First-principles data

According to N12, a (100) film of MgRuGa (about 10 Å thick (on the ordered crystal's own axes)) has a workfunction of 3.94 eV.